r²SCAN predicts that NaAlSnTe$_{4}$ in I-4 has a mean electronic relative permittivity of 6.424 and a long-wavelength refractive index (mean over directions) of 2.535.
TPSS predicts that ZnPb3Te4 in P-43m has a volume of 43 Å³/atom.
r²SCAN gives A-type yttrium(III) oxide ([0001], [11-20] shear strain component = +5.4%) a mean distance to the nearest neighbour of 2.252 Å, a shortest distance from Y to its first shell of neighbours of 2.195 Å and a longest distance from Y to its first shell of neighbours of 2.650 Å.
GW (G0W0@r2SCAN) predicts that AsCl$_{2}$Br in P1 has a calculated band gap of 4.1 eV.
GGA-PBEsol predicts that RbCs$_{2}$TeF in P4/mmm has an elastic Debye temperature of 154.6 K.
r²SCAN gives In$_{2}$CoNiSb$_{2}$ in R3m ((10-10)-plane biaxial strain: +1%) a volume of 20 Å³/atom.
r²SCAN gives La$_{2}$Ni$_{2}$SiAs in P-6m2 a volume of 21 Å³/atom.
GGA-PBEsol predicts that Li$_{2}$CuPS$_{4}$ in I-4 has a static dielectric constant of 8.
GGA-PBEsol predicts that Na$_{2}$MoO$_{2}$Se$_{2}$ in C2/c has a volume of 22 Å³/atom.
vdW-DF2 gives ordered CaHg$_{0.5}$Zn$_{0.5}$Te$_{2}$ in R3m (remark: doubtful: the gap is so narrow that the bands may be inverted) a hole mass (harmonic mean over directions) of 0.123 m_e.
GGA-PBEsol predicts that Ti$_{5}$W in Cmmm has a formation energy of 0.0 eV/atom.
AM05 predicts that ordered Cd$_{0.2}$Hg$_{0.6}$Zn$_{0.2}$Te in R3m has a formation energy of -0.3 eV/atom.
r2SCAN+D4 gives MgCdSeS in Pc a calculated band gap of 2.2 eV.
r2SCAN+D3(BJ) gives arsenic(III) selenide in C2/m (-1% [010] uniaxial strain) a lowest optical phonon at the zone centre (negative if imaginary) of 44.39 cm⁻¹.
GGA-PBEsol gives RuNiCuAl$_{2}$ in I4mm (+2.4% [110] uniaxial strain) a volume of 12 Å³/atom.
GGA-PBEsol gives Ga3P2As in Pmn21 a lowest optical phonon at the zone centre (negative if imaginary) of 64.45 cm⁻¹, a mean lattice thermal conductivity at 300 K of 33.90 W/(m K) and a mean lattice thermal conductivity at 300 K with a single isotope of each element of 34.86 W/(m K).
HSE06 predicts that MgSn$_{2}$ in C2/c (remark: doubtful: it includes the strain energy of another functional's geometry) has a formation energy of 0.0 eV/atom.
r²SCAN gives tin(IV) oxide in Pnma (keeping the PbO$_{2}$ lattice) (remark: without LO-TO splitting) a highest zone-center phonon of 606 cm-1. In the lab, unstrained SnO2 (rutile, P42/mnm) shows a highest zone-centre phonon of 782 cm⁻¹ (single crystal, B2g).
PBEsol+D3(BJ)-ATM predicts that LiTaIrAl in F-43m (remark: without LO-TO splitting) has a highest zone-center phonon of 470 cm-1.
GGA-PBEsol predicts that MnZn6CoN2 in I4/mmm (remark: doubtful) has a magnetic moment of 0.1 μB/atom.
r2SCAN+D3(BJ)+SOC predicts that SrZnGa in Imm2 has a density of states within about 0.2 eV of the Fermi level of 0.413 states/eV per atom.
GGA-PBEsol gives Nb6Cu3Ag in Amm2 (-1.5% biaxial strain in the (010) plane) a density of states within about 0.2 eV of the Fermi level of 0.594 states/eV per atom, an energy relative to the unstrained cell of 6.790 meV/atom and a mean in-plane stress, positive in tension of -4.868 GPa.
HSE06 gives LaZnGa in P4/nmm a calculated band gap of 0.0 eV.
GGA-PBEsol gives LaRu$_{2}$Si$_{2}$N in I4/mmm (-1.5% [110] uniaxial strain) a lowest optical phonon at the zone centre (negative if imaginary) of 83.88 cm⁻¹.